Calculated properties

formula & space group & functional & remark & result \\
\hline
ordered Rb0.5Li0.5HI2 & I222, No. 23 & HISS & without LO-TO splitting & highest optical phonon frequency at Γ 664 cm-1 \\
cubic double perovskite NbAlSr2O6 & - & DFT-PBEsol & - & softest optical mode frequency at q = 0 (negative if unstable) -35.49 cm-1 \\